Formula	Space group	Theory	Remark	Enthalpy of mixing ΔH$_{mix}$ from the Pmmm end members Au$_{3}$Ag$_{3}$In$_{2}$ and Au$_{3}$Bi$_{3}$In$_{2}$ [meV atom⁻¹]
Au$_{3}$AgBi$_{2}$In$_{2}$	No. 47	OFR2	doubtful: it includes the strain energy of another functional's geometry	50.69
Au$_{3}$Ag$_{2}$BiIn$_{2}$	No. 69	DFT-PBEsol	doubtful: the cell and its end members may not have kept one structure	34.08
Au$_{6}$AgBi$_{5}$In$_{4}$	No. 69	DFT-HSE06	doubtful: the cell and its end members may not have kept one structure	19.97